Simulation summary

When adsorbed CH3CH on Si-terminated CoSi2(111) is calculated with r2SCAN+rVV10//rev-vdW-DF2 (remark: the same calculation in rev-vdW-DF2 missed its lab check), the energy of formation from CH4(g) and H2(g) is 1.42 eV.
We ran HSE06 (relaxed in HSE06) on a substitutional fluorine impurity (F_O) in low-density (5.24 g cm⁻³) amorphous InGaZnO4 (at an O site originally bonded to Zn at 2.02 Å, Zn at 2.04 Å, In at 2.22 Å, In at 2.23 Å, Fermi level at the conduction band minimum, against ½F2 and ½O2) (remark: a learned potential made the glass; not checked against measurements; one site in one model) and found that its ΔE_f (charge +1) is -0.89 eV and its ΔE_f (charge -1) is 0.05 eV.
When CH3NHCCH2 on Ni(111) is calculated with rev-vdW-DF2 (remark: this method missed its lab check), the energy of formation from CH4(g), NH3(g) and H2(g) is 2.60 eV.
We ran HSE06 (relaxed in HSE06) on amorphous In-Zn-O (In:Zn = 1:1) containing one interstitial H2 molecule (mean over sites beside voids, Fermi level at the conduction band minimum, against H2 gas) (remark: a learned potential made the glass; not checked against measurements) and found that its formation energy of the 0 charge state without dissociation of H2 is 0.29 eV.
We ran r2SCAN+rVV10//rev-vdW-DF2 on CH3C(O)2CC(CH2)O on Rh(211) (remark: the same calculation in rev-vdW-DF2 missed its lab check; the slab's lower magnetic state isn't used) and found that its energy of formation from CH4(g), H2O(g) and H2(g) is 5.49 eV.
When CH2CCHCCH2/NiAl(110) with mixed Al/Ni termination is calculated with optB88-vdW//rev-vdW-DF2 (remark: the same calculation in rev-vdW-DF2 missed its lab check), the energy of formation from CH4(g) and H2(g) is 5.79 eV.
We ran rev-vdW-DF2 on CH2C(O)CHC(CH2)O on Ru(10-11) (remark: this method missed its lab check) and found that its energy of formation from CH4(g), H2O(g) and H2(g) is 3.24 eV.
We ran RPBE//rev-vdW-DF2 on C2H5 on Si-terminated C54-TiSi2(111) (remark: the same calculation in rev-vdW-DF2 missed its lab check) and found that its energy of formation from CH4(g) and H2(g) is 1.53 eV.
When near-interfacial H_i defect in an a-Al2O3/a-InGaZnO4 stack (0.1 Å into the amorphous Al2O3 from interface 2, bonded to 1 O at charge +1, bonded to 1 Ga at charge -1, Fermi level at the VBM of amorphous InGaZnO4, against H2 molecules) is calculated with HISS (remark: one site in one model; the H stays a proton, with its electrons on the stack's own atoms; not checked against measurements), the ΔE_f, charge state 0 is 1.80 eV.
When interstitial oxygen in amorphous indium gallium zinc oxide (In:Ga:Zn = 2:1:3) (at a site where it rests at charge 0 as a peroxide ion, with O bonded to In at 2.15 Å, In at 2.27 Å, and O bonded to Zn at 1.93 Å, Zn at 2.07 Å, Fermi level at the conduction band minimum, against ½O2) is calculated with HISS (remark: a learned potential made the glass; not checked against measurements, and a related check on crystals missed; one site in one model), the ΔE_f (charge 0) is 0.47 eV and the ΔE_f (charge -2) is -1.35 eV.
We ran HISS on an O vacancy near the interface of amorphous Al2O3 on amorphous InGaZn4O7 (5.0 Å into the amorphous InGaZn4O7 from interface 1, at a site bonded to 1 Ga + 3 Zn, Fermi level at the VBM of amorphous InGaZn4O7, against O2 molecules) (remark: one site in one model; includes a wider rearrangement of the stack; a lower structure may be missing; not checked against measurements) and found that its ΔE_f, charge state +2 is -1.64 eV.
We ran HSE06 on an N vacancy near the interface of SiO2 on Si3N4 (3.1 Å into the amorphous Si3N4 from interface 1, at a site bonded to 3 Si, Fermi level at the VBM of amorphous Si3N4, against N2 molecules) (remark: one site in one model; not checked against measurements) and found that its ΔE_f, charge state +3 is 1.23 eV, its ΔE_f, charge state +2 is 1.79 eV, its ΔE_f, charge state +1 is 2.01 eV, its ΔE_f, charge state 0 is 3.90 eV and its ΔE_f, charge state -1 is 6.53 eV.